At the rev-vdW-DF2 level, the reaction RuO3(OH)* + H* → RuO3* + H2O* on the Ru(0001) surface (remark: a lower path, on which other bonds change too, may exist) shows a r(Ru···O) of the scissile bond in the transition structure of 2.29 Å, a d(O–H) at the transition state for the incipient bond of 1.38 Å, an abs(ν_imag) at the TS, rigid slab of 1215 cm⁻¹, a q_ads(TS), net Bader charge of -1.47 e and a zero-point energy correction to the forward activation energy of -0.09 eV.